Simulation summary

| formula | space group | system | theory | shortest distance between the two Br atoms [Å] |
|---|---|---|---|---|
| Ta6S11Br | P3 | far pair | r2SCAN+D3(BJ) | 6.879 |
| Nb2Pt2S7Br | Cm | far pair | r2SCAN+D3(BJ) | 6.569 |
| V$_{4}$O$_{9}$Br | Cm | close pair | PBEsol | 3.968 |
| Pd$_{3}$Nb$_{6}$S$_{16}$Br$_{2}$ | P1 | middle pair | r2SCAN+D3(BJ) | 4.529 |
| Si$_{10}$C$_{9}$Br | Cm | far pair | r2SCAN | 5.535 |
| La$_{26}$As$_{13}$Te$_{11}$Br$_{2}$ | P1 | close pair | r2SCAN | 4.271 |
| Ti$_{15}$Te$_{10}$Br$_{2}$ | P$\bar{1}$ | far pair | r2SCAN | 4.259 |